Computed values

BaMg8Zn4 (I4/mmm) by r2SCAN meta-GGA → mass density 3.55 g/cm^3, energy above the lowest-energy combination of other phases 27 meV atom⁻¹, cohesive energy E_c 1.77 eV per atom, N(E_F) 0.37 per eV per atom
TaMoO₄ (Cmmm) by r2SCAN+U → mass density 7.87 g/cm^3, energy above the lowest-energy combination of other phases 30 meV atom⁻¹